Calculations on As substituting for Te in Pt2SSe2Te (space group Pm) (12.5% As) with PBE+D3(BJ) yield an a of 4.905 Å, a lattice parameter b of 3.782 Å, a lattice parameter c of 6.549 Å, an avg. dopant–NN distance (3 neighbors) of 2.533 Å and a per-atom volume change ΔV/V0 of -1.127 %.

Calculations on a lead dopant on a lithium site in Li2O (space group Fm-3m) (1 in 16) with r2SCAN+D3(BJ) (remark: doubtful: it includes the strain energy of another functional's geometry) yield an energy of substitution of 7.58 eV.

Calculations on SnInAg6 (space group P4/mmm) with DFT-LDA (remark: doubtful) yield a density of states N(E) averaged over approximately EF ± 0.4 eV of 0.264 states/eV per atom.

With DFT (PBE), we obtain for Si2CGe(010) surface (space group Cm) (6.9 Å film) (remark: doubtful: the gap is so narrow that the bands may be crossed or inverted) a calculated direct band gap of 0.200 eV.